First-principles data

Calculations on As4Sr3 in Fdd2 (evaluated at temperature T = 600 K) with r2SCAN+rVV10 yield an a-axis lattice thermal conductivity of 1.1 W/m·K, a lattice thermal conductivity κ_l in the b direction of 0.94 W/m·K and a lattice thermal conductivity along [001] of 0.98 W/m·K.